Calculated properties

At the PBEsol on r²SCAN geometries level, S on N's site at the I2 stacking fault on (0001) in GaN (P63mc) (charge +1) (remark: not checked against measurements) shows a dopant segregation energy at the site closest to the fault plane, taken from the side of the polar fault with the lower dopant energy, negative values meaning segregation is favored of 0.029 eV and a minimum segregation energy over sites near the planar fault, for the side of the polar fault on which the defect has the lower energy, negative if bound to the fault of -0.006 eV.
At the PBEsol on r²SCAN geometries level, Pb solute atom at an Zr lattice site near the I2 SF on (0001) of zirconium (No. 194) (remark: not checked against measurements) shows an E_seg at the site nearest the fault plane, negative for binding of -0.258 eV.